Calculated properties

| crystal | symmetry | case | method | remark | result |
|---|---|---|---|---|---|
| SiMe4 adsorbed on a free monolayer of WS2 | - | coverage 0.72 per nm², intact | rev-vdW-DF2//r2SCAN+rVV10 | not checked against measurements | adsorption energy (negative if bound) -0.34 eV |
| 4H-SiC | P63mc | Cl on C's site next to interstitial F, 4H polytype, charge -1, spin 1/2, on the hexagonal site of C, about C1 symmetry, nucleus: Si with 4 C at 1.85 to 1.88 Å, 2.65 Å from the atom with the most spin | PBEsol on HSE06 geometries | - | net spin on the atom (in its Voronoi cell) 0.040 electrons |
| single In adatom at a close-packed step of Ta(110) | - | - | transition-state theory on PBEsol | the same calculation in r2SCAN+rVV10 missed its lab check on barriers; only a scale, as the barrier is under 3 kT | rate per path of hopping on the terrace (250 °C) 8e+10 s⁻¹; rate per path of hopping on the terrace (400 °C) 1.5e+11 s⁻¹ |
| reaction cyclo[CH2CH2CH2CHCHCH]* → chd* + H* on Si/Ti-terminated C54-TiSi2(131) (axes a < b < c) | - | chd: 1,3-cyclohexadiene | rev-vdW-DF2 | - | C-H distance in the transition state (breaking bond) 1.65 Å; magnitude of the transition state's imaginary frequency (rigid slab) 785 cm-1; net Bader charge on the adsorbate in the transition state -1.20 e; zero-point correction to the forward barrier -0.16 eV |
| bare Ge(100), with buckled dimers (p(2×2)) | - | Cl atom (in Cl5Si2; bonded to Si; Cl-Si 2.08 Å) of reacted Si2Cl6 (split into Cl5Si2 (on Ge) and Cl (on Ge)), coverage 0.78 per nm² | r2SCAN+rVV10 | other products may be lower | height above the adsorbate-free surface's top heavy atom 1.7 Å |
| (111) face of bare iridium | - | ordered monolayer of the amine C12H27N (R-NH2 → RNH2*, R = dodecyl), 2-molecule cell, 4.49 molecules/nm² | rev-vdW-DF2 | this kind of calculation missed its lab check | monolayer thickness (from the uncoated surface's top atom to the molecules', not counting H) 14.3 Å |
| O-vacancy defect near the interface between SiO2 and Si(001) | - | at a depth of 0.3 Å in the Si from interface 1 | HISS | one site in one model; one charge is only metastable; includes a wider rearrangement of the stack; its rebonding leaves an atom further out short of a bond; the same calculation in HSE06 missed its lab check | transition level above valence band of Si (+2/0) -1.30 eV |
| amorphous InGaZnO_x (In/Ga/Zn molar ratio 2/3/1) | - | O atom (of a hydroxyl; neighbours Ga at 1.87 Å (which has 4 O), Ga at 2.26 Å (5 O), In at 2.32 Å (6 O); H at 0.993 Å; 0.99 Å from the defect) at interstitial H (charge +1; as a hydroxyl; nearest metals Zn at 2.3 Å, Zn at 2.4 Å, Ga at 2.4 Å, Ga at 2.5 Å and In at 3.0 Å) | HSE06 ΔSCF on r2SCAN geometries | a learned potential made the glass; without the cell's charged background, about 0.2 eV higher per unit of positive charge | core-level O 1s binding-energy shift (relative to its element's mean in the defect-free film) 1.38 eV |
| gaseous FeI2(CO)3 | - | name: tricarbonyldiiodoiron | binary-encounter-Bethe (BEB) theory on G0W0 levels//ωB97X-D3(BJ) | not checked against measurements; a ground state's spin is unsure | peak total electron-impact ionization cross section 22.6 Å²; electron energy at the peak of the ionization cross section 74 eV |
| amorphous-phase Ga2O3 | - | O atom (bonded to 3 Ga; 1.70 Å from the defect) at interstitial H (charge +1; as a hydroxyl; nearest metals Ga at 2.4 Å, Ga at 2.4 Å, Ga at 2.5 Å, Ga at 2.5 Å and Ga at 2.6 Å) | DFT-r2SCAN | such values missed their lab check; a learned potential made the glass | quadrupole coupling C_Q of ¹⁷O 4.68 MHz; field-gradient asymmetry η 0.26 |
| isolated W adatom on Al(111) under 1.5% biaxial tensile strain | - | - | r2SCAN+rVV10 | - | distance to the nearest Al atom (at its lowest site) 2.40 Å; height above the clean surface's outermost atom (at its lowest site) 1.19 Å; magnitude of its Hirshfeld spin moment (at its lowest site) 0.87 μB |
| baddeleyite-type hafnia | - | Nb–Sr defect pair (Nb_Hf–Sr_Hf), charge 0, spin 1/2, about C1 symmetry, nucleus: Hf with 7 O at 2.02 to 2.46 Å, 2.03 Å from the atom with the most spin | DFT-HSE06 | this charge is never the stable one | net spin on the atom (in its Voronoi cell) -0.016 electrons; net s spin on the atom (in its PAW sphere) -0.001 electrons; net p spin on the atom (in its PAW sphere) -0.001 electrons; net d spin on the atom (in its PAW sphere) -0.015 electrons |
| amorphous In-Ga oxide (In:Ga = 1:2) | - | O atom (bonded to 2 In and 1 Ga; 3.75 Å from the defect) at an O vacancy (charge +2; the missing O was bonded to 1 In and 2 Ga; nearest metals Ga at 2.0 Å, Ga at 2.3 Å, In at 2.5 Å, Ga at 2.9 Å and Ga at 3.1 Å) | DFT-r2SCAN | such values missed their lab check; a learned potential made the glass | quadrupole coupling C_Q of ¹⁷O -4.44 MHz; field-gradient asymmetry η 0.87 |
| reaction of Ga(C2H5)I2 with HI to form GaI3 and C2H6 in the gas phase | - | - | transition-state theory with Eckart tunneling on ωB97M-V//ωB97X-D3(BJ) | this method missed its lab check on rates | log10 of the rate constant in cm³ molecule⁻¹ s⁻¹ (100 °C, high-pressure limit) -21.4; log10 of the rate constant in cm³ molecule⁻¹ s⁻¹ (200 °C, high-pressure limit) -19.9; log10 of the rate constant in cm³ molecule⁻¹ s⁻¹ (300 °C, high-pressure limit) -18.8; log10 of the rate constant in cm³ molecule⁻¹ s⁻¹ (400 °C, high-pressure limit) -18.1 |
| an adlayer of CN on Al-terminated D023-ZrAl3(110) | - | 1.47 nm² cell | rev-vdW-DF2 | not checked against measurements; the surface itself rearranges; may be far too high, as forms that rebuild the surface were set aside | mean formation energy per adsorbate (9.5 per nm², against CH4(g), NH3(g) and H2(g)) 2.17 eV |
| MoSSe bilayer on the AbA BcB-to-AbA CaC sliding path, upper layer S-Mo-Se and lower layer Se-Mo-S (bottom to top) | - | ε_biaxial = -4%, registry given bottom first, anions in caps | rev-vdW-DF2 | the same calculation in r2SCAN+rVV10 missed its lab check; sensitive to the choice of valence shells | width of a shear domain wall (Frenkel-Kontorova model) 4.31 nm |
| extra oxygen atom in an interstitial position near the boundary between Al2O3 (amorphous) and In2O3(001) (bixbyite) | - | 0.0 Å into the amorphous Al2O3 from interface 2, bonded to 1 Al + 1 In + 1 O at charge +2, bonded to 4 In at charge -2 | HISS | one site in one model; shallow levels aren't counted; the defect moves or rebonds away from this site; its depth differs with its charge | stable charge with the Fermi level at the VBM of bixbyite In2O3 2 e; stable charge with the Fermi level at the CBM of bixbyite In2O3 -2 e |
| atomic H on the stepped Ru(10-15) surface | - | the most weakly bound atom of an adsorbed layer of 9.9 H atoms/nm² (10 per cell), with the others left on the surface, most stable site | rev-vdW-DF2 | - | vibrational frequency of H in the fixed host (lowest of three modes) 726 cm⁻¹; vibrational frequency of H in the fixed host (middle of three modes) 738 cm⁻¹; vibrational frequency of H in the fixed host (highest of three modes) 1150 cm⁻¹ |
| m-zirconium dioxide | - | C–Sr defect pair (C_O–Sr_Zr), charge -1, spin 1/2, on the O site with 3 Zr at a mean 2.09 Å, about C1 symmetry, nucleus: Zr with 7 O at 2.05 to 2.27 Å, 3.13 Å from the atom with the most spin | PBEsol on HSE06 geometries | the isotropic part is numerically unsure by about 3 MHz; the isotropic part lacks core polarization | isotropic ⁹¹Zr hyperfine coupling a -18.1 MHz |
| shorted FeCAP made of (001)-oriented Pca21 ZrO2 and W(110) electrodes | - | 8 cation planes thick, bcc W strained to fit the film, abrupt single-domain model, polarization counted from cubic fluorite, with 1/2 O removed for each outermost cation at its top interface, polarized toward the top interface, planes counted from the interface that the polarization points away from | r2SCAN+rVV10 | not checked against measurements | density of states at the Fermi level in cation plane 7 0.017 per eV per cation; density of states at the Fermi level in cation plane 8 0.25 per eV per cation |
| substitutional Cl at the O site in low-density amorphous InGaZnO4 (ρ = 4.75 g/cm³) | - | site-averaged | HSE06 (relaxed in HSE06) | a learned potential made the glass; not checked against measurements; the sites that gave a value needn't be typical | Fermi level, counted upwards from the conduction band minimum, at which the ion takes two electrons and parts into a neutral O vacancy and a distant ion (charge +1) -0.10 eV |
| O vacancy in the near-interface region of crystalline monoclinic HfO2(001) on amorphous SiO2 | - | 0.6 Å into the amorphous SiO2 from interface 2, total charge +1, reaction: H in the O vacancy → the vacancy + H on a nearby anion | HISS | one path at one site in one model; not checked against measurements | forward barrier 2.81 eV |
| hexagonal gallium nitride | - | Cd–Mn defect pair (Cd_Ga–Mn_Ga), lowest-energy configuration for each charge state | DFT-HSE06 | not checked against measurements | transition level above valence band (+1/0) 0.89 eV; pressure coefficient of the transition level's height above the valence band (+1/0) 5 meV/GPa; pressure coefficient of the transition level's depth below the conduction band (+1/0) 33 meV/GPa |
| gas-phase abstraction reaction of Ga(CH3)3 with CF3 to give Ga(CH2)(CH3)2 and CHF3 | - | - | ωB97X-D3(BJ) | - | activation entropy at 298 K and 1 bar (from separated reactants, doublet path) -139.2 J/(mol K); zero-point contribution to the activation enthalpy (from separated reactants, doublet path) -10.2 kJ/mol |